First-principles data

Q: What does r2SCAN give for rhombohedral Er2Mo4Mn3B6 (space group R-3m) (remark: 4f moments left out)?
A: The max. atomic moment is 3.59 Bohr magnetons, the magnetisation μ0M is 0.00 T, the spin polarization ratio at the Fermi energy (absolute value) is 0.00 % and the energy gain of the FM state over the most stable alternative spin configuration is -45 meV per magnetic atom.

Task: estimate the r2SCAN result for the (2 2 1) surface of tetragonal Mo2NiB2 (molybdenum nickel boride) (space group P4/mbm) (no spin).
Answer: surface energy 3.31 J/m²

Q: What does r2SCAN give for Hf8C2N3 (space group C2/m)?
A: The heat of formation is -1.21 eV per atom.

Q: What does r2SCAN give for trigonal AlTiN (space group P3m1)?
A: The V/N is 12.3 A^3/atom.